DFT results

## 4H-SiC, Sc-for-Si substitution complexed with a vanadium-for-Si substitution, most favourable atomic arrangement for each defect charge
DD-r²SCAN results
remark: not checked against measurements
lowest diagonal component of the elastic dipole tensor in its principal axes, for charge state +1 and a Fermi level at the valence band edge (positive if it swells the crystal): 8.9 eV
intermediate principal value of the force dipole tensor (elastic dipole, positive for dilation of the crystal) in the +1 charge state, E_F at the valence band top: 18.3 eV
highest principal component of the elastic dipole tensor, P_max (charge state +1, Fermi level at the valence band maximum, positive for expansion of the host): 21.3 eV

## HfO2 [Pca21], Sr on Hf's site next to Ti on Hf's site, in its lowest form at each charge
HSE06 hybrid DFT results
remark: not checked against measurements
lowest diagonal component of the elastic dipole tensor in its principal axes, for charge state -2 and a Fermi level at the valence band edge (positive if it swells the crystal): 11.0 eV
intermediate principal value of the force dipole tensor (elastic dipole, positive for dilation of the crystal) in the -2 charge state, E_F at the valence band top: 14.1 eV
highest principal component of the elastic dipole tensor, P_max (charge state -2, Fermi level at the valence band maximum, positive for expansion of the host): 23.9 eV